DFT results

Formula  Space group  Functional  Remark  E<sub>mix</sub> (ref. Co<sub>5</sub>Ga<sub>6</sub> and Co<sub>5</sub>Al<sub>6</sub>, both Immm) [meV/atom]
Co<sub>5</sub>Al<sub>2</sub>Ga<sub>4</sub>  Imm2  OFR2  doubtful: it includes the strain energy of another functional's geometry  -8.039